Calculated properties

compound  symmetry  functional  remark  net magnetization [μB/atom]
Sc-Ni compound ScNi  Pm3̄m  r²SCAN+rVV10  -  0.00
Fe8Co7Ni  R3m  r2SCAN  -  2.28
CaPtIr₂O₆ (calcium platinum iridium oxide)  Cmmm  r2SCAN  the magnetic order is undecided  0.12
Ca₄Sn₄Te₇Se  P4mm  r2SCAN  -  0.00
V-Mo-Re compound V₂MoRe  Fm3̄m  r2SCAN  -  0.00
UNbO₅ (uranium niobium oxide)  Pbcm  r2SCAN  -  0.00
NaSr₃Ta₄O₁₂ (sodium strontium tantalum oxide)  Im3̄  r2SCAN  -  0.00
CrB-type strontium monogermanide  -  r²SCAN+rVV10  -  0.00
ZnAlSbTe  Pmn2₁  r²SCAN+rVV10  -  0.00
Pa3Rh3Sb4  Imm2  r2SCAN  -  0.00
Nb-Re-Ru compound Nb₂ReRu  Fm3̄m  r2SCAN  -  0.00
MoON  P2₁/m  r2SCAN  -  0.00
HgZn₇Se₄S₄  P4̄2m  r2SCAN  -  0.00
Mg2Al2Ta2O9  P-3c1  r2SCAN  -  0.00
Ga₂TeSe₂  Cc  r²SCAN+rVV10  -  0.00
Na₅Cu₃Ti₄O₁₂ (sodium copper titanium oxide)  C2/m  r²SCANh  -  0.00